DFT results

According to PBEsol on r2SCAN geometries, vacancy-assisted Co migration in Ag (space group Fm-3m) (substituting for Ag, as a complex with a vacant Ag site) (remark: the same calculation in r2SCAN missed its lab check on differences between solutes) has an activation energy of diffusion with equilibrium vacancies of 1.84 eV and an activation energy of diffusion at a fixed vacancy concentration of 0.84 eV.
According to RPBE on r2SCAN geometries, vacancy-assisted vanadium migration in HfN (space group Fm-3m) (at a Hf lattice site with a paired Hf vacancy, rich limits bounded by the pure elements or by spontaneously forming vacancies, no competing compounds included) (remark: the same calculation in r2SCAN missed its lab check; diffusion in real samples may be far faster) has an activation energy of diffusion with equilibrium vacancies (Hf-rich) of 4.16 eV and an activation energy of diffusion with equilibrium vacancies (N-rich) of 3.39 eV.
At the PBEsol on r2SCAN geometries level, vacancy-assisted Ca migration in RuSi (space group Pm-3m) (at a Ru lattice site with a paired Ru vacancy, rich limits bounded by the pure elements or by spontaneously forming vacancies, no competing compounds included) (remark: the same calculation in r2SCAN missed its lab check; may not be converged with the cell's size; an upper bound; diffusion in real samples may be far faster) shows an activation energy of diffusion with equilibrium vacancies (Ru-rich) of 4.73 eV and an activation energy of diffusion with equilibrium vacancies (Si-rich) of 3.81 eV.
According to PBEsol on r2SCAN geometries, vacancy-assisted Os migration in ZrC (space group Fm-3m) (at a C lattice site with a paired C vacancy, rich limits bounded by the pure elements or by spontaneously forming vacancies, no competing compounds included) (remark: the same calculation in r2SCAN missed its lab check; diffusion in real samples may be far faster) has an activation energy of diffusion with equilibrium vacancies (Zr-rich) of 1.28 eV and an activation energy of diffusion with equilibrium vacancies (C-rich) of 2.25 eV.
At the optB86b-vdW on r2SCAN geometries level, vacancy-assisted Ca migration in Cu (space group Fm-3m) (substituting for Cu, as a complex with a vacant Cu site) (remark: the same calculation in r2SCAN missed its lab check on differences between solutes) shows an activation energy of diffusion with equilibrium vacancies of 1.31 eV and an activation energy of diffusion at a fixed vacancy concentration of 0.17 eV.
At the PBEsol on r2SCAN geometries level, vacancy-assisted Pd migration in ZrSi2 (space group Cmcm) (Zr-site substitution with a V_Zr partner, c < a < b setting, rich conditions bounded by elemental references or zero vacancy formation energy, other phases neglected) (remark: the same calculation in r2SCAN missed its lab check; diffusion in real samples may be far faster) shows an activation energy of diffusion with equilibrium vacancies (Zr-rich) of 7.26 eV and an activation energy of diffusion with equilibrium vacancies (Si-rich) of 4.98 eV.
According to r2SCAN, vacancy-assisted Rh migration in HfC (space group Fm-3m) (at a C lattice site with a paired C vacancy, rich limits bounded by the pure elements or by spontaneously forming vacancies, no competing compounds included) (remark: this method missed its lab check; diffusion in real samples may be far faster) has an activation energy of diffusion with equilibrium vacancies (Hf-rich) of 3.01 eV and an activation energy of diffusion with equilibrium vacancies (C-rich) of 4.46 eV.
At the optB86b-vdW on r2SCAN geometries level, vacancy-assisted Be migration in W (space group Im-3m) (substituting for W, as a complex with a vacant W site) (remark: the same calculation in r2SCAN missed its lab check on differences between solutes) shows an activation energy of diffusion with equilibrium vacancies of 4.97 eV and an activation energy of diffusion at a fixed vacancy concentration of 1.70 eV.
At the PBEsol on r2SCAN geometries level, vacancy-assisted Co migration in Al2Au (space group Fm-3m) (at an Al lattice site with a paired Al vacancy, rich limits bounded by the pure elements or by spontaneously forming vacancies, no competing compounds included) (remark: the same calculation in r2SCAN missed its lab check; diffusion in real samples may be far faster) shows an activation energy of diffusion with equilibrium vacancies (Au-rich) of 1.95 eV and an activation energy of diffusion with equilibrium vacancies (Al-rich) of 2.63 eV.
According to RPBE on r2SCAN geometries, vacancy-assisted vanadium migration in TaN (space group P-62m) (at a Ta lattice site with a paired Ta vacancy, rich limits bounded by the pure elements or by spontaneously forming vacancies, no competing compounds included) (remark: the same calculation in r2SCAN missed its lab check; may not be converged with the cell's size; diffusion in real samples may be far faster) has an activation energy of diffusion with equilibrium vacancies (Ta-rich) of 5.93 eV and an activation energy of diffusion with equilibrium vacancies (N-rich) of 3.96 eV.
According to PBEsol on r2SCAN geometries, Au migration by the vacancy mechanism in Re (space group P63/mmc) (on Re's site, paired with a vacancy of Re) (remark: the same calculation in r2SCAN missed its lab check on differences between solutes) has an activation energy of diffusion with equilibrium vacancies of 5.15 eV and an activation energy of diffusion at a fixed vacancy concentration of 1.66 eV.
According to r2SCAN, vacancy-assisted Pd migration in Mo3Si (space group Pm-3n) (at a Mo lattice site with a paired Mo vacancy, rich limits bounded by the pure elements or by spontaneously forming vacancies, no competing compounds included) (remark: this method missed its lab check; an upper bound; diffusion in real samples may be far faster) has an activation energy of diffusion with equilibrium vacancies (Mo-rich) of 4.17 eV and an activation energy of diffusion with equilibrium vacancies (Si-rich) of 3.73 eV.